Simulation summary

Compound & Space group & Case & Method & Remark & Result \\
\hline
monoclinic NbW$_{3}$Al$_{4}$ & Pm & lattice parameters set to Ti$_{3}$NbAl$_{4}$ values & DFT (r2SCAN) & - & N(E) within ~0.2 eV of E$_{F}$ 0.498 states/eV per atom \\
SrCaAl2Si2O8F2 & C2 & -0.75% biaxial strain in the (010) plane & DFT (r2SCAN) & without LO-TO splitting & ω$_{max}$(Γ) 968 1/cm \\